DFT results

crystal, space group, lab value, functional, result
intermetallic Gd2Ni2Al, No. 71, -, r2SCAN meta-GGA, density 8.00 g/cm³; energy above competing phases -11 meV/atom; cohesive energy 4.65 eV/atom; states at Fermi level 0.77 per eV per atom
lithium magnesium gallium oxide (Li3Mg2Ga3O8), No. 166, -, r2SCAN meta-GGA, density 4.73 g/cm³; energy above competing phases 20 meV/atom; cohesive energy 4.83 eV/atom
CaNH, P4/nmm, -, r2SCAN meta-GGA, density 2.37 g/cm³; energy above competing phases 142 meV/atom; cohesive energy 3.85 eV/atom
nickel gallium germanide (Ni4GaGe3), No. 146, -, r2SCAN meta-GGA, density 8.65 g/cm³; energy above competing phases 118 meV/atom; cohesive energy 4.32 eV/atom; states at Fermi level 0.46 per eV per atom
Na2SiO2(OH)2, No. 5, -, r2SCAN meta-GGA, density 2.52 g/cm³; energy above competing phases 48 meV/atom; cohesive energy 4.55 eV/atom
intermetallic ThPb, No. 225, "ThPb (tetragonal, related to α-ThSi2, I41/amd): density = 12.51 g/cm³ (X-ray density, X-ray powder diffraction)", r2SCAN meta-GGA, density 10.71 g/cm³; energy above competing phases -2 meV/atom; cohesive energy 4.86 eV/atom; states at Fermi level 0.24 per eV per atom
titanium nickel antimonide (Ti5NiSb2), No. 140, -, r2SCAN meta-GGA, density 6.51 g/cm³; energy above competing phases 15 meV/atom; cohesive energy 4.65 eV/atom; states at Fermi level 0.90 per eV per atom
ThRhSbN, No. 129, -, r2SCAN meta-GGA, density 9.85 g/cm³; energy above competing phases -54 meV/atom; cohesive energy 5.95 eV/atom; states at Fermi level 0.51 per eV per atom
zinc chromate(VI), No. 82, -, r2SCAN+U, density 2.66 g/cm³; energy above competing phases 62 meV/atom
rhenium aluminum silicide (ReAlSi), No. 62, -, r2SCAN meta-GGA, density 9.95 g/cm³; energy above competing phases 44 meV/atom; cohesive energy 5.70 eV/atom
calcium scandium selenide (CaSc2Se4), No. 227, -, r2SCAN meta-GGA, density 3.86 g/cm³; energy above competing phases 89 meV/atom; cohesive energy 4.88 eV/atom
intermetallic LaIrSn, No. 189, -, r2SCAN meta-GGA, density 10.80 g/cm³; energy above competing phases -57 meV/atom; cohesive energy 5.63 eV/atom; states at Fermi level 0.68 per eV per atom
Zn3(PO4)2, P21/c, Zn3(PO4)2 (monoclinic): density = 4 g/cm³ (288 K), r2SCAN meta-GGA, density 4.40 g/cm³; energy above competing phases 17 meV/atom; cohesive energy 4.70 eV/atom
PtS6Cl2, No. 14, -, vdW-DF3-opt2, density 3.23 g/cm³; energy above competing phases 85 meV/atom
OsPS, No. 14, "density = 9.24 g/cm³ (arsenopyrite type, 298 K, X-ray density)", r2SCAN meta-GGA, density 9.23 g/cm³; energy above competing phases 74 meV/atom; cohesive energy 5.39 eV/atom
intermetallic TmCuPb, No. 216, -, r2SCAN meta-GGA, density 10.89 g/cm³; energy above competing phases -101 meV/atom; states at Fermi level 0.13 per eV per atom